First-principles data

Compound & Space group & Functional & Intraband plasma frequency [eV] & rms Fermi velocity ⟨v_F²⟩^(1/2) [×10⁵ m/s] & ρλ [×10⁻¹⁶ Ω m²] & ħω_p,min [eV] & Largest principal plasma frequency [eV] & ρ$_{0λ}$ along the best axis [×10⁻¹⁶ Ω m²] \\
\hline
SrCa2Pd9 & R-3m & r²SCAN & 3.02 & 2.81 & 18.2 & 2.36 & 3.30 & 15.1 \\